formula	space group	system	method	remark	formation energy E_f [eV]
half-Heusler NbIrGe	F-43m	neutral Ir-on-Ge antisite, 48-atom cell, from the pure elements	GGA-PBEsol	-	3.76
Y6GaAs2Se3	C2/m	neutral C interstitial, 36-atom cell, from the pure elements	HSE	doubtful: it includes the strain energy of another functional's geometry	1.23
Mg2ScZn	F-43m	neutral Mg vacancy (next to 4 Mg and 4 Sc), 32-atom cell, from the pure elements	MACE-MPA-0 (machine-learned potential)	-	0.03
Y3Ru2Al9	Immm	neutral Al vacancy (9-fold site), 42-atom cell, from the pure elements	PET-OMat-S (machine-learned potential)	-	1.83
CaPdO3	Cmcm	neutral Ca vacancy, 30-atom cell, from the pure elements	SevenNet-0 (machine-learned potential)	-	7.12
monoclinic ordered In0.375Ga0.625Se0.75S0.25	No. 6	neutral In_Ga (site 2 of 5), pure-element reservoirs, 32-atom supercell	MACE-MPA-0 (machine-learned potential)	doubtful: it includes the strain energy of another functional's geometry	0.38
hexagonal TiCrAlC	No. 187	neutral Al_Cr, pure-element reservoirs, 32-atom supercell	rMS-RPBEl	doubtful: it includes the strain energy of another functional's geometry	-0.16
monoclinic ordered AlP0.6As0.4	No. 5	neutral V_P (site 2 of 2), pure-element reservoirs, 30-atom supercell	r2SCAN+D3(BJ)-ATM	doubtful: it includes the strain energy of another functional's geometry	4.69
Ru2IrNiAl4	R-3m	neutral Ir vacancy, 32-atom cell, from the pure elements	r2SCAN+rVV10	doubtful: it includes the strain energy of another functional's geometry	3.01
YB	R-3m	neutral Y vacancy, 28-atom cell, B-rich	HSE	doubtful: it includes the strain energy of another functional's geometry	1.84
Hf2Zr2TaSe10	P-3m1	neutral Hf interstitial, 45-atom cell, from the pure elements	rVV10	-	-0.38
MgIn5Se8	I-4m2	neutral C interstitial, 28-atom cell, from the pure elements	LDA	doubtful: it includes the strain energy of another functional's geometry	3.99